First-principles data

Within r²SCAN, Zr₂Nb₆Mn₉Si₂ in P6̄m2, No. 187 (remark: the magnetic order is undecided) is found to have a maximum atomic magnetic moment μ_max of 2.95 Bohr magnetons, a magnetization of 0.10 T and a magnitude of the spin polarization at the Fermi level of 0.00 %.
Within r²SCAN, Sr7LaTi6V2N16 in P4mm (remark: the magnetic order is undecided) is found to have a maximum atomic magnetic moment μ_max of 0.65 Bohr magnetons, a magnetization of 0.05 T, a magnitude of the spin polarization at the Fermi level of 34 % and an energy of the lowest non-ferromagnetic order relative to the ferromagnetic state of 2 meV per magnetic atom.
Within r²SCAN+U, InVO3 in C2 (remark: the magnetic order is undecided) is found to have a maximum atomic magnetic moment μ_max of 1.57 Bohr magnetons, a magnetization of 0.40 T and an energy of the lowest non-ferromagnetic order relative to the ferromagnetic state of -1 meV per magnetic atom.
Co₂B₆O₉F₃(NO₃) in R3, No. 146 was studied in r²SCAN+U+rVV10 (remark: the magnetic order is undecided), where its maximum atomic magnetic moment μ_max equals 2.65 Bohr magnetons, its magnetization equals 0.29 T and its energy of the lowest non-ferromagnetic order relative to the ferromagnetic state equals 0.0 meV per magnetic atom.